DFT results

At the r²SCAN level, MnP-type ZrTe shows an electrons per atom (filled shells, Zr 4d) of 3.2, a band centre from the Fermi level (filled shells, Zr 4d) of -2.34 eV, an electrons per atom (filled shells, Te 5s) of 1.7, a band centre from the Fermi level (filled shells, Te 5s) of -12.49 eV, an electrons per atom (filled shells, Te 5p) of 4.4 and a band centre from the Fermi level (filled shells, Te 5p) of -4.25 eV. At the r2SCAN+U level, YNi2SbO6 (R3, No. 146) shows an electrons per atom (filled shells, Y 4d) of 1.2, a band centre from the valence band top (filled shells, Y 4d) of -3.39 eV, an electrons per atom (filled shells, Ni 3d) of 8.2, a band centre from the valence band top (filled shells, Ni 3d) of -2.54 eV, an electrons per atom (filled shells, Sb 5s) of 0.7 and a band centre from the valence band top (filled shells, Sb 5s) of -8.09 eV.